CaZn2GaAl (Imm2); HSE06; mean density of states in a window of roughly ±0.2 eV centred on E_F: 0.308 states/eV per atom
Ag₄In₅ (C2/m, monoclinic); v2-sregTM; mean density of states in a window of roughly ±0.2 eV centred on E_F: 0.341 states/eV per atom
Mo₃Ru₂Ni (P-6m2, hexagonal), (11-20) slab, film 4.1 angstroms in thickness; r2SCAN+rVV10 (remark: doubtful); mean density of states in a window of roughly ±0.2 eV centred on E_F: 1.062 states/eV per atom
HfNbCSn (P-3m1), (11-20) surface, 8.2 Å film; r2SCAN; mean density of states in a window of roughly ±0.2 eV centred on E_F: 0.516 states/eV per atom
CaLa₂Pd, (100) slab, ca. 11 Å thick, in the ordered crystal's own setting; r2SCAN; mean density of states in a window of roughly ±0.2 eV centred on E_F: 1.108 states/eV per atom
Sc4AsTe4 (C2/m), (010) surface, 6.0 Å film; PBEsol; mean density of states in a window of roughly ±0.2 eV centred on E_F: 0.475 states/eV per atom
LuPtP (P-6m2, hexagonal); HSE06; mean density of states in a window of roughly ±0.2 eV centred on E_F: 0.286 states/eV per atom; average Fermi velocity: 7.101 10⁵ m/s
Sc4InC2S (P-6m2), (11-20) surface, 6.7 Å film; HISS; mean density of states in a window of roughly ±0.2 eV centred on E_F: 0.183 states/eV per atom
Y₂ScCu₃ (P4/mmm, tetragonal), (101) slab, film 15.9 angstroms in thickness; HSE06; mean density of states in a window of roughly ±0.2 eV centred on E_F: 0.567 states/eV per atom
BaMgAu₂, (11-20) slab, thickness ≈ 14 Å, indices referred to the ordered cell, Pd substituted for the outermost Au; HSE06; mean density of states in a window of roughly ±0.2 eV centred on E_F: 0.335 states/eV per atom
Ru₂RhAl₃ (P-3m1, trigonal); mBEEF; mean density of states in a window of roughly ±0.2 eV centred on E_F: 0.462 states/eV per atom
La6RhSn2 (P-62m); SOGGA; mean density of states in a window of roughly ±0.2 eV centred on E_F: 1.397 states/eV per atom